crystal; symmetry; method; unscreened plasma frequency [eV]; rms band velocity at the Fermi level [×10⁵ m/s]; interconnect figure of merit ρλ [×10⁻¹⁶ Ω m²]; ωp,min [eV]; maximum plasma frequency [eV]; ρλ along the most favorable axis [×10⁻¹⁶ Ω m²]
orthorhombic YbIrGe; Pnma; r²SCAN; 1.76; 1.05; 23.5; 1.30; 2.38; 13.7
orthorhombic Ba2Ga3Sn; Pmm2; r²SCAN; 2.48; 4.18; 34.2; 2.33; 2.66; 30.9
Ce2Ir3Be; R-3m; r²SCAN; 2.58; 2.26; 20.4; 2.20; 3.20; 14.1
orthorhombic AuSb2Se; Pmmm; r²SCAN; 7.70; 11.7; 10.2; 7.45; 7.99; 9.77
orthorhombic YIrAl; Pnma; r²SCAN; 3.44; 3.90; 17.3; 2.02; 4.40; 10.9
SrPd3Pt2; P6/mmm; r²SCAN; 4.74; 4.44; 10.4; 3.86; 6.14; 6.47
orthorhombic ZrTa14Nb; Cmmm; r²SCAN; 6.56; 4.79; 5.93; 5.83; 7.55; 4.54
tetragonal AgCu2AlSe4; I-42m; r²SCAN; 2.82; 2.84; 20.0; 2.70; 2.88; 19.3
orthorhombic V6Cr5Ge; Immm; r²SCAN; 3.17; 2.59; 13.6; 2.89; 3.67; 9.98
monoclinic RhNb5Te12; C2/m; r²SCAN+rVV10; 2.62; 4.04; 30.8; 0.55; 3.26; 20.4
orthorhombic Zr3Zn3Ga; Imm2; r²SCAN; 2.66; 2.76; 21.6; 1.59; 3.30; 15.6
orthorhombic CuPd2F11; Ibam; r²SCAN+rVV10; 0.40; 0.35; 119; 0.37; 0.43; 106